Simulation summary

| formula | space group | functional | remark | result |
|---|---|---|---|---|
| BaLa3Te4 | Cmmm | r2SCAN+rVV10, for the best-conducting or the mean polarisation | above a zero of ε1 at 1.62 eV that is too damped to count | lowest plasmon energy (best-conducting or mean polarization) 9.91 eV |
| BeO4SrZn2 | I-42m | DFT-r2SCAN | - | crystallographic density Dx 5.40 g/cm3; energy relative to the most stable decomposition products 93 meV per atom; cohesive energy of the solid 4.69 eV/atom |
| ilmenite NaO3Sb | R-3 | DFT-r2SCAN | - | r2SCAN-BTE phonon thermal conductivity at room temperature, maximised over all directions 11.90 W/m-K |
| NbRhSi | Pnma | anisotropic Eliashberg theory in r2SCAN | - | anisotropic Eliashberg Tc (r2SCAN, with any spin-orbit correction) 0.0 K |
| OsTaTi4 | C2/m | DFT-r2SCAN | - | formation energy from the elements -0.28 eV/atom |
| F6LiP | R-3 | r2SCAN+rVV10 | - | magnetic moment 0.00 μB per atom |
| Cd3Hg2S4Se | I-4m2 | r2SCAN+rVV10 | - | average volume per atom 25.9 Å3/atom |
| C3Nb2Zr | P-3m1 | DFT-r2SCAN | - | Ep,mid/Ep,max of the three principal plasma energies 1; integrated solar absorptance A_sol of an optically flat surface 45 %; visible light transmittance of a film 10 nm thick 50 %; −ε′/ε″ (633 nm) 0.03; reflectance at 633 nm 39 %; 633 nm reflectivity contrast between light polarizations 1 points |